Simulation summary

| formula | symmetry | functional | result |
|---|---|---|---|
| Ga6RuGd2 | Fm-3m, cubic | DFT-r2SCAN | plasma frequency 3.21 eV; rms Fermi velocity 3.73 ×10⁵ m/s; resistivity times mean free path 19.9 ×10⁻¹⁶ Ω m² |
| Al3Cu2PdY3 | P-62m, hexagonal | DFT-r2SCAN | unscreened plasma energy of free electrons 4.02 eV; least unscreened plasma energy over polarisations 3.69 eV; lowest plasmon 14.02 eV; plasmonic quality −ε1/ε2 at 633 nm 0.05; sunlight absorbed by an opaque piece 44 %; daylight through a 10 nm film 30 % |
| YbIrF7 | P21 | DFT-r2SCAN | mean electron effective mass 45.00 electron masses |
| Ga2Zn2Cu5 | C2/m, monoclinic | DFT-r2SCAN | unscreened plasma energy of free electrons 7.13 eV; least unscreened plasma energy over polarisations 6.18 eV; lowest plasmon 14.27 eV; plasmonic quality −ε1/ε2 at 633 nm 1.2; sunlight absorbed by an opaque piece 25 %; daylight through a 10 nm film 33 % |